Simulation summary

silicon, substitutional sulfur dopant, charge +1, spin 1/2, about C3v symmetry, nucleus: Si with 4 Si at 2.35 to 2.37 Å, 3.76 Å from the atom with the most spin, mean of 6 alike | PBEsol on HSE06 geometries | Voronoi spin population of the atom: 0.009 electrons